DFT results

Task: estimate the SCAN result for PtIr2PdGe2Si2 [Pm, monoclinic] (remark: doubtful: it includes the strain energy of another functional's geometry).
Answer: ΔEf -0.65 eV atom⁻¹

Q: What does AM05 give for Al6Co2Ni [P-31m, trigonal] (remark: doubtful: it includes the strain energy of another functional's geometry)?
A: The ΔEf is -0.23 eV atom⁻¹.

Q: What does PBE+D3(BJ) give for Ag2BiO3 [Pc] (remark: doubtful: it includes the strain energy of another functional's geometry)?
A: The ΔEf is -0.56 eV atom⁻¹.

Q: What does PBE+D3(BJ) give for a 2D sheet of YMoSe3 [P3m1, trigonal] (number of layers: 1)?
A: The ΔEf is -0.70 eV atom⁻¹.